Crystal; Symmetry; Theory; Volume [Å³/atom]
Cl6Pb2Sr; I4/mmm, no. 139; PET-OMAD-S (machine-learned potential); 31.8
MoSeTe; Pm; rev-vdW-DF2; 23.0